CoMo3 (space group Cmmm, no. 65) by DFT (LDA) → mean density of states in a window of roughly ±0.2 eV centred on EF 0.716 states/eV per atom, ⟨vF⟩ 4.377 10⁵ m/s
AgCoP (space group P4/nmm) by SOGGA → magnetic moment 0.14 μB/atom
SnAgBaNaTe3S (space group P1, no. 1) by SCAN (remark: doubtful: it includes the strain energy of another functional's geometry) → mixing enthalpy with respect to I-4 NaBaAgSnS4 and I-4 NaBaAgSnTe4 12.96 meV atom⁻¹
CaPtSiN (space group P4/nmm) by DFT (LDA) → mean density of states in a window of roughly ±0.2 eV centred on EF 0.196 states/eV per atom